{"compound": "ErCu4Ag", "space_group": "F-43m, #216", "method": "r2SCAN", "reflectance (450 nm) [%]": 54, "reflectance (550 nm) [%]": 63, "reflectance (633 nm) [%]": 57, "reflectance (650 nm) [%]": 55}
{"compound": "Pd2SI2", "space_group": "I41/amd, #141", "method": "HSE06", "calculated band gap [eV]": 1.53}
{"compound": "SrGa2Se2S2", "space_group": "Cccm, #66", "method": "r²SCAN+rVV10", "nearest neighbours (Ga–S) [Å]": 2.27, "nearest neighbours (Ga–Se) [Å]": 2.41, "nearest neighbours (Sr–S) [Å]": 3.16}
{"compound": "YZrRu2", "space_group": "P4/mmm, #123", "method": "r2SCAN", "unscreened plasma energy of free electrons [eV]": 5.84, "least unscreened plasma energy over polarisations [eV]": 5.53, "lowest plasmon [eV]": 11.58, "plasmonic quality −ε1/ε2 at 633 nm": 0.01, "sunlight absorbed by an opaque piece [%]": 45, "daylight through a 10 nm film [%]": 30}